[DFT (PBEsol)] CuCo₄AlSe₈ (copper cobalt aluminum selenide) [F4̄3m], -0.5% uniaxial strain along [111]: calculated Eg^dir = 0.303 eV
[DFT (PBE)] tetragonal Ruddlesden-Popper Sr₃Hf₂O₇, +1.2% uniaxial strain along [110]: calculated Eg^dir = 3.850 eV
[DFT (PBE)] HfTiO4 [C2/m], +1.2% biaxial strain in the (001) plane: calculated Eg^dir = 2.975 eV
[GW (G0W0@PBE)] zinc-blende aluminum phosphide: calculated Eg^dir = 4.032 eV; vs expt.: smallest direct gap = 3.6 eV (298 K)
[PBE+D4] Zn₄Se₃O [P4̄3m], on the lattice of Zn4S3O: calculated Eg^dir = 0.468 eV
[PBE0@PBE] Sr₂HfPbO₆ (strontium hafnium lead oxide) [Fm3̄m], at 1.5 GPa: calculated Eg^dir = 5.131 eV
[HSE03] ScAlO3 [R-3]: calculated Eg^dir = 6.301 eV
[rev-vdW-DF2] SiGe₂N₄ [Pm]: calculated Eg^dir = 2.774 eV